Simulation summary

Within PBE, CeSF (cerium fluorosulfide) [P4/nmm, no. 129] is found to have a calculated band gap Eg of 0.0 eV. As measured, it has an optical gap of 2.3 eV (tetragonal, PbFCl type, diffuse reflectance).